Within DFT (r2SCAN), La2S3 (lanthanum sulfide) (space group C2/c) is found to have an average nearest-neighbor distance at the 6-coordinate La site of 2.911 angstrom. Within DFT (r2SCAN), Na2LaInTe4 (sodium lanthanum indium telluride) (space group P2/m) is found to have an average nearest-neighbor distance at the 6-coordinate La site of 3.215 angstrom. Within rVV10, La2In2Se5S (space group Cm) is found to have an average nearest-neighbor distance at the 6-coordinate La site of 3.012 angstrom. LaBiO4 (space group C2/c) was studied in hybrid DFT (HSE06), where its average nearest-neighbor distance at the 6-coordinate La site equals 2.464 angstrom.